DFT results

compound; system; method; remark; result
reaction Ru(MeCp)* → Ru(cyclo[C(CH2)CHCHCHCH])* + H* on Ru(0001); -; harmonic transition-state theory on rev-vdW-DF2; this method missed its lab check on barriers; "lg(k_fwd/s⁻¹) at 200 °C 5.6; lg(k_fwd/s⁻¹) at 300 °C 6.7; lg(k_fwd/s⁻¹) at 400 °C 7.6; lg(k_rev/s⁻¹) at 300 °C, site-normalised, unit coverages 6.0"
CNH2* → NH2* + C* on Cu(111); -; harmonic transition-state theory on rev-vdW-DF2; this method missed its lab check on barriers; "lg(k_fwd/s⁻¹) at 200 °C -12.4; lg(k_fwd/s⁻¹) at 300 °C -8.1; lg(k_fwd/s⁻¹) at 400 °C -5.0; lg(k_rev/s⁻¹) at 300 °C, site-normalised, unit coverages 6.1"
dissociation of adsorbed Al(N(CH3)2)2F into adsorbed Al(N(CH3)2)F and N(CH3)2 on Al/Rh-terminated RhAl(110); -; harmonic transition-state theory on r2SCAN+rVV10//rev-vdW-DF2; the same calculation in rev-vdW-DF2 missed its lab check on barriers; "lg(k_fwd/s⁻¹) at 200 °C 6.4; lg(k_fwd/s⁻¹) at 300 °C 7.6; lg(k_fwd/s⁻¹) at 400 °C 8.5; lg(k_rev/s⁻¹) at 300 °C, site-normalised, unit coverages 8.0; log10 of the reactive sticking coefficient at 300 °C 0.0"
*SiClOH → *OH + *SiCl on the Si-terminated (110) facet of Mo5Si3; -; harmonic transition-state theory on optB88-vdW//rev-vdW-DF2; the same calculation in rev-vdW-DF2 missed its lab check on barriers; "lg(k_fwd/s⁻¹) at 200 °C 2.8; lg(k_fwd/s⁻¹) at 300 °C 4.5; lg(k_fwd/s⁻¹) at 400 °C 5.7; lg(k_rev/s⁻¹) at 300 °C, site-normalised, unit coverages 7.0"
the reaction cyclo[BBB]* → BBB* on Rh(211); -; harmonic transition-state theory on rev-vdW-DF2; "this method missed its lab check on barriers; the saddle has no imaginary mode on a rigid slab; the barrier may be too low, as DFT didn't follow the whole path"; "lg(k_fwd/s⁻¹) at 200 °C 12.5; lg(k_fwd/s⁻¹) at 300 °C 12.6; lg(k_fwd/s⁻¹) at 400 °C 12.7"
reaction Mo(cyclo[CCHCHCHCH])(Cp)* → Mo(Cp)* + cyclo[CCHCHCHCH]* on Mo(110); -; harmonic transition-state theory on r2SCAN+rVV10//rev-vdW-DF2; the same calculation in rev-vdW-DF2 missed its lab check on barriers; "lg(k_fwd/s⁻¹) at 200 °C 2.1; lg(k_fwd/s⁻¹) at 300 °C 4.0; lg(k_fwd/s⁻¹) at 400 °C 5.2; lg(k_rev/s⁻¹) at 300 °C, site-normalised, unit coverages 5.4"
reaction Ir(EtCp)(cod)* → Ir(cyclo[C(CHCH3)CHCHCHCH])(cod)* + H* on Ir(211); cod: 1,5-cyclooctadiene; harmonic transition-state theory on optB88-vdW//rev-vdW-DF2; the same calculation in rev-vdW-DF2 missed its lab check on barriers; "lg(k_fwd/s⁻¹) at 200 °C 5.7; lg(k_fwd/s⁻¹) at 300 °C 7.1; lg(k_fwd/s⁻¹) at 400 °C 8.0; lg(k_rev/s⁻¹) at 300 °C, site-normalised, unit coverages -3.0; log10 of the reactive sticking coefficient at 300 °C 0.0"
the reaction Ti(C2H5)(CH3)Cl2* → Ti(C2H4)(CH3)Cl2* + H* on Al-terminated γ-TiAl(110); -; harmonic transition-state theory on rev-vdW-DF2; "this method missed its lab check on barriers; further bonds break past the saddle"; "lg(k_fwd/s⁻¹) at 200 °C 3.3; lg(k_fwd/s⁻¹) at 300 °C 5.0; lg(k_fwd/s⁻¹) at 400 °C 6.2; lg(k_rev/s⁻¹) at 300 °C, site-normalised, unit coverages 4.9"
the reaction CCHCHCCHC* → CHCCHCHC* + C* on Si-terminated C49-TiSi2(021) (axes a < c < b); -; harmonic transition-state theory on rev-vdW-DF2; this method missed its lab check on barriers; "lg(k_fwd/s⁻¹) at 200 °C -2.9; lg(k_fwd/s⁻¹) at 300 °C -0.1; lg(k_fwd/s⁻¹) at 400 °C 1.9; lg(k_rev/s⁻¹) at 300 °C, site-normalised, unit coverages -2.0"
surface reaction Ru(C2H5)Cl3* + H* → RuCl3* + C2H6* on the Al-terminated RuAl(100) surface; -; harmonic transition-state theory on RPBE//rev-vdW-DF2; a lower minimum lies just before the saddle; "log10 of the forward reaction rate per site in s⁻¹ at unit coverages and 200 °C 9.0; log10 of the forward reaction rate per site in s⁻¹ at unit coverages and 300 °C 9.8; log10 of the forward reaction rate per site in s⁻¹ at unit coverages and 400 °C 10.4"
dissociation of Al(CH3CH(CH2)CH3)2(acac)* into Al(CH3CH(CH2)CH3)(acac)* and CH3CH(CH2)CH3* on Al/Co-terminated CoAl(110); acac: acetylacetonate; harmonic transition-state theory on r2SCAN+rVV10//rev-vdW-DF2; "the same calculation in rev-vdW-DF2 missed its lab check on barriers; the program warned about an electronic state; an earlier saddle may be higher; the slab's lower magnetic state isn't used"; "lg(k_fwd/s⁻¹) at 200 °C 5.3; lg(k_fwd/s⁻¹) at 300 °C 6.6; lg(k_fwd/s⁻¹) at 400 °C 7.5; lg(k_rev/s⁻¹) at 300 °C, site-normalised, unit coverages -2.0; log10 of the reactive sticking coefficient at 300 °C 0.0"
the reaction SiH3SiH2* → SiH3* + SiH2* on Co/Si-terminated CoSi(100) precovered with 12.8 Si per nm²; 1.17 nm² cell; harmonic transition-state theory on optB88-vdW//rev-vdW-DF2; the same calculation in rev-vdW-DF2 missed its lab check on clean surfaces' barriers; "lg(k_fwd/s⁻¹) at 200 °C 0.6; lg(k_fwd/s⁻¹) at 300 °C 2.6; lg(k_fwd/s⁻¹) at 400 °C 4.0; lg(k_rev/s⁻¹) at 300 °C, site-normalised, unit coverages 1.2"
reaction Al(acac)* → Al* + acac* on Al/Ir-terminated IrAl(110); acac: acetylacetonate; harmonic transition-state theory on rev-vdW-DF2; this method missed its lab check on barriers; "lg(k_fwd/s⁻¹) at 200 °C -13.2; lg(k_fwd/s⁻¹) at 300 °C -8.7; lg(k_fwd/s⁻¹) at 400 °C -5.6; lg(k_rev/s⁻¹) at 300 °C, site-normalised, unit coverages 5.1"
reaction Al(dmap)I2* → Al(dmap)I* + I* on Al/Ni-terminated NiAl(110); dmap: 1-dimethylamino-2-propoxide; harmonic transition-state theory on optB88-vdW//rev-vdW-DF2; "the same calculation in rev-vdW-DF2 missed its lab check on barriers; a bond is so stretched that an adsorbate may be little more than its pieces; the barrier may be far too high, as the path may not begin at the reactant's lowest pose; the path may not begin at the reactant's pose; no saddle was found on the path"; "lg(k_fwd/s⁻¹) at 200 °C 7.1; lg(k_fwd/s⁻¹) at 300 °C 8.2; lg(k_fwd/s⁻¹) at 400 °C 9.1"
O-transfer step from adsorbed CCHCHCHCO to the Ni(111) surface, CCHCHCHCO* → CCHCHCHC* + O*; -; harmonic transition-state theory on rev-vdW-DF2; this method missed its lab check on barriers; "lg(k_fwd/s⁻¹) at 200 °C 4.5; lg(k_fwd/s⁻¹) at 300 °C 6.0; lg(k_fwd/s⁻¹) at 400 °C 7.2; lg(k_rev/s⁻¹) at 300 °C, site-normalised, unit coverages 0.4"
reaction cyclo[CH2CH2CH2CHCHCH]* → chd* + H* on Al-terminated Al3Ti(110); chd: 1,3-cyclohexadiene; harmonic transition-state theory on r2SCAN+rVV10//rev-vdW-DF2; the same calculation in rev-vdW-DF2 missed its lab check on barriers; "lg(k_fwd/s⁻¹) at 200 °C 1.1; lg(k_fwd/s⁻¹) at 300 °C 3.2; lg(k_fwd/s⁻¹) at 400 °C 4.7; lg(k_rev/s⁻¹) at 300 °C, site-normalised, unit coverages 8.1"
SiCl2I* -> SiCl2* + I* on δ-Ni2Si(100) with Ni termination, in the b < a < c setting; -; harmonic transition-state theory on RPBE//rev-vdW-DF2; a bond is so stretched that an adsorbate may be little more than its pieces; "lg(k_fwd/s⁻¹) at 200 °C 10.8; lg(k_fwd/s⁻¹) at 300 °C 11.1; lg(k_fwd/s⁻¹) at 400 °C 11.4"
decomposition of surface-bound CO into carbon and O adatoms on W(110); -; harmonic transition-state theory on RPBE//rev-vdW-DF2; -; "lg(k_fwd/s⁻¹) at 200 °C 4.1; lg(k_fwd/s⁻¹) at 300 °C 5.6; lg(k_fwd/s⁻¹) at 400 °C 6.6; lg(k_rev/s⁻¹) at 300 °C, site-normalised, unit coverages -7.2; log10 of the reactive sticking coefficient at 300 °C 0.0"
reaction Al(N(CH3)2)2* → Al(N(CH3)2)* + N(CH3)2* on Al-terminated θ-CuAl2(001); -; harmonic transition-state theory on r2SCAN+rVV10//rev-vdW-DF2; "the same calculation in rev-vdW-DF2 missed its lab check on barriers; the surface itself rearranges"; "lg(k_fwd/s⁻¹) at 200 °C 5.5; lg(k_fwd/s⁻¹) at 300 °C 6.9; lg(k_fwd/s⁻¹) at 400 °C 7.8; lg(k_rev/s⁻¹) at 300 °C, site-normalised, unit coverages 7.2"
surface reaction Al(N(CH3)2)2(ads) + ScCl3(ads) → Al(N(CH3)2)2Cl(ads) + ScCl2(ads) on Al/Sc-terminated Al3Sc(111); -; harmonic transition-state theory on RPBE//rev-vdW-DF2; -; "log10 of the forward reaction rate per site in s⁻¹ at unit coverages and 200 °C 0.3; log10 of the forward reaction rate per site in s⁻¹ at unit coverages and 300 °C 2.3; log10 of the forward reaction rate per site in s⁻¹ at unit coverages and 400 °C 3.8; lg(k_rev/s⁻¹) at 300 °C, site-normalised, unit coverages 11.6"
the reaction SiBr3Cl* → SiBr2Cl* + Br* on Si-terminated tetragonal MoSi2(112); -; harmonic transition-state theory on RPBE//rev-vdW-DF2; the reactant is unbound in this method, so this means little; "lg(k_fwd/s⁻¹) at 200 °C 5.9; lg(k_fwd/s⁻¹) at 300 °C 7.0; lg(k_fwd/s⁻¹) at 400 °C 7.9"
H-transfer step from adsorbed CH3O to the Co(0001) surface, CH3O* → HCHO* + H*; -; harmonic transition-state theory on r2SCAN+rVV10//rev-vdW-DF2; the same calculation in rev-vdW-DF2 missed its lab check on barriers; "lg(k_fwd/s⁻¹) at 200 °C 4.4; lg(k_fwd/s⁻¹) at 300 °C 5.9; lg(k_fwd/s⁻¹) at 400 °C 6.9; lg(k_rev/s⁻¹) at 300 °C, site-normalised, unit coverages 8.9"